amorphous SiO2 with 4.1 OH per nm², O atom (in a molecule with no bond to the surface; bonded to H and Si; accepting an H bond from O, donating an H bond to O) of intact adsorbed SiMe3(OH), coverage 0.69 per nm²
functional: r2SCAN ΔSCF on r2SCAN+rVV10 geometries
remark: not checked against measurements; one small patch, and a learned potential made the glass; the surface is metastable, as it has a lower form
core-level O 1s binding-energy shift (relative to O bonded to H and Si in gaseous SiMe3(OH)): -0.33 eV
initial-state part of the O 1s shift (relative to O bonded to H and Si in gaseous SiMe3(OH)): 0.75 eV
final-state (screening) part of the O 1s shift (relative to O bonded to H and Si in gaseous SiMe3(OH)): -1.08 eV

single Co adatom on the Cu(100) surface alloy with 25 at.% Ag in the outermost layer
functional: transition-state theory on PBEsol with r2SCAN+rVV10's prefactor
remark: not checked against measurements; the added element's arrangement is assumed; the prefactor is assumed, and may be tenfold off
rate per path of exchange with a surface atom (25 °C): 200000 s⁻¹
rate per path of exchange with a surface atom (100 °C): 6.9e+06 s⁻¹
rate per path of exchange with a surface atom (250 °C): 4e+08 s⁻¹
rate per path of exchange with a surface atom (400 °C): 3.8e+09 s⁻¹

Be-substituted AlP (F-43m, Al-site dopant fraction 6.25%, dopant concentration 1.5×10²¹ cm⁻³), periodic dopants in charge state q = 0, undoped lattice parameters from r2SCAN, w/o SOC
functional: HSE06 on r2SCAN geometries
remark: not checked against measurements
shift of the valence band edge on doping (aligned at the host's cores): 0.172 eV
spectral weight kept by the valence band edge: 98 %
share of the valence band edge on Be: 1.6 %
shift of the conduction band edge on doping (aligned at the host's cores): 0.131 eV
spectral weight kept by the conduction band edge: 100 %
share of the conduction band edge on Be: 1.9 %

amorphous ternary oxide containing indium and zinc in a mole ratio of 1 to 1, In atom (with a share of the trapped electrons; neighbours O at 2.15, 2.28, 2.28 and 2.30 Å; nearest metal In at 2.96 Å; 5.11 Å from the defect) at interstitial H (charge -1; as a hydroxyl; nearest metals Zn at 2.6 Å, Zn at 2.6 Å, In at 2.7 Å, In at 2.7 Å and Zn at 3.0 Å)
functional: LAK on r2SCAN geometries
remark: such values missed their lab check, which had only other elements; a learned potential made the glass; it may ionize in a larger cell; metals trap two of the electrons, and in HSE06 such forms are almost never as stable as charge +1; includes a lasting rearrangement of the glass; the sign means little, as η is near 1
quadrupole coupling C_Q of ¹¹⁵In: -195 MHz
field-gradient asymmetry η: 0.98

β-Si3N4(0001) surface with OH and NH densities of 6.0 and 6.0 per nm², after 5.3 HF per nm² were adsorbed, 1.50 nm² slab cell
functional: RPBE//r2SCAN+rVV10
remark: a rebuilt layer, which a real surface needn't reach; the starting surface has a lower form
shift of the vacuum level from the unmodified surface (against the potential deep in the slab): -1.06 eV

PtAl2 (space group Fm-3m), Br migration by the interstitial mechanism, at rest Br takes a site of Pt and pushes that atom out
functional: r2SCAN + harmonic transition-state theory
remark: not checked against measurements; the lowest interstitial has a host atom off its site, which may take a high barrier to reach; in the undisturbed crystal it would dissolve less, bind to vacancies much more strongly and perhaps move faster; one saddle of the network is mostly a move of host atoms, with an assumed prefactor; reaching this path from the most stable site may cost more
log10 of the diffusivity in m²/s (100 °C): -43.0
log10 of the diffusivity in m²/s (400 °C): -26.7
log10 of the diffusivity in m²/s (800 °C): -19.2
activation energy of diffusion (Arrhenius slope at 400 °C): 2.69 eV
log10 of the diffusion prefactor D0 in m²/s (400 °C): -6.5

bare Mo(110), band of the bend of CH bonded to two C and two Mo (the 7th highest in wavenumber of 7 such; 3 modes per cell) at the reacting site before the step C5H5* → C5H4* + H* (earlier: Cp is adsorbed alone), 1.1 nm² cell
functional: rev-vdW-DF2
remark: not checked against measurements
infrared intensity (per cell, field normal to the surface): 4.4 km/mol

4H-silicon carbide, As in an interstitial position, neutral defect in 4H, 1 unpaired electron, isotropic average
functional: r2SCAN + T-matrix and Boltzmann transport
remark: this method missed its lab check; leaves out scattering by the defect's spin or reorientation
lattice thermal conductivity at 300 K (1e17 defects/cm³): 425 W/(m K)
lattice thermal conductivity at 300 K (1e18 defects/cm³): 398 W/(m K)
lattice thermal conductivity at 300 K (1e19 defects/cm³): 290 W/(m K)
lattice thermal conductivity at 300 K (1e20 defects/cm³): 142 W/(m K)

beta-gallia, O vacancy next to N substituting for O, 4-fold Ga-coordinated O site (mean distance 2.01 Å) and 4-fold Ga-coordinated O site (mean distance 2.01 Å), total magnetic moment 1 μB for q = +2 and 0 μB for q = +1, metastable configuration for q = +2
functional: HSE06
remark: the host also self-traps holes; such energies were too low in their lab check
vertical photoionization energy (hole release from charge +2): 2.63 eV

TiSi (space group Pnma), dissolved Re, rich limits set by the pure elements or spontaneous vacancies, ignoring other compounds
functional: RPBE on r2SCAN geometries
remark: not checked against measurements
equilibrium activation energy of diffusion as an interstitial, from its most stable site (Ti-rich): 5.06 eV
equilibrium activation energy of diffusion as an interstitial, from its most stable site (Si-rich): 5.61 eV

amorphous In-Ga-Zn-O (In:Ga:Zn = 1:4:1), O atom (bonded to 1 In, 1 Ga and 1 Zn; to 1 In, 1 Ga and 2 Zn without the defect; 3.99 Å from the defect) at an O vacancy (charge +2; the missing O was bonded to 2 Ga and 1 Zn; nearest metals Zn at 2.0 Å, Ga at 2.3 Å, Ga at 2.6 Å, In at 3.0 Å and Ga at 3.7 Å)
functional: LAK on r2SCAN geometries
remark: such values missed their lab check; a learned potential made the glass; includes a lasting rearrangement of the glass
quadrupole coupling C_Q of ¹⁷O: 4.75 MHz

SiO2 (amorphous, Si:OH = 6:1, model formula Si36O75H6), reaction Si-O + H2S → Si-SH + H-O of one molecule with one Si-O bond, a single typical 1.61 Å bond between the attacked Si (bound to 4 O) and the leaving O (bound to 2 Si, bond angle 150°)
functional: PBE0-D3(BJ) on r2SCAN+rVV10 geometries
remark: not checked against measurements; the glass is a bond-switching model
energy of the molecule beside the bond before it reacts (relative to the free gas and the empty glass): -0.48 eV